Simulation summary

Within r²SCAN+rVV10, monoclinic SrCoSb$_{2}$ (P2$_{1}$/m, no. 11) is found to have a Co-site μ$_{spin}$ magnitude (incl. SOC) of 1.56 μ_B.

Within r2SCAN, orthorhombic Ni$_{14}$PdPt (Amm2, no. 38) is found to have a Pd-site μ$_{spin}$ magnitude (incl. SOC) of 0.26 μ_B, a Pt-site μ$_{spin}$ magnitude (incl. SOC) of 0.30 μ_B and a net spin moment with SOC of 11.19 μB per formula unit.

TaVRhPt (Pmmm) was studied in r2SCAN, where its V-site μ$_{spin}$ magnitude (incl. SOC) equals 1.40 μ_B.

tetragonal KTl$_{2}$Cu$_{2}$F$_{7}$ (I4/mmm, no. 139) was studied in r²SCAN+U, where its Cu-site μ$_{spin}$ magnitude (incl. SOC) equals 0.79 μ_B.

tetragonal CrMnIr$_{4}$Ga$_{2}$ (P4/mmm, no. 123) was studied in r2SCAN, where its Cr-site μ$_{spin}$ magnitude (incl. SOC) equals 2.52 μ_B, its Mn-site μ$_{spin}$ magnitude (incl. SOC) equals 3.81 μ_B, its Ir-site μ$_{spin}$ magnitude (incl. SOC) equals 0.22 μ_B and its net spin moment with SOC equals 5.99 μB per formula unit.

Within r²SCAN+U, monoclinic FeNpO$_{4}$ (P2$_{1}$/c, no. 14) is found to have a Fe-site μ$_{spin}$ magnitude (incl. SOC) of 3.47 μ_B and a Np-site μ$_{spin}$ magnitude (incl. SOC) of 1.01 μ_B.

Within r²SCAN+rVV10, monoclinic Cs$_{2}$NaZrI$_{6}$ (C2/m, no. 12) is found to have a Zr-site μ$_{spin}$ magnitude (incl. SOC) of 0.66 μ_B.

Within r2SCAN, MgTi2Ir5B2 (P4/mbm) is found to have a Ti-site μ$_{spin}$ magnitude (incl. SOC) of 0.36 μ_B.